Calculated properties

B3 aluminium arsenide, fluorine on the arsenic site (F_As) by DD-RSH-CAM → nearest-neighbor F-Al distance (charge state +2) 1.91 angstrom, F displacement from the ideal lattice site, charge state +2 0.92 angstrom, nearest-neighbor F-Al distance (charge state 0) 1.86 angstrom, F displacement from the ideal lattice site, charge state 0 1.27 angstrom, nearest-neighbor F-Al distance (charge state -1) 1.78 angstrom, F displacement from the ideal lattice site, charge state -1 1.39 angstrom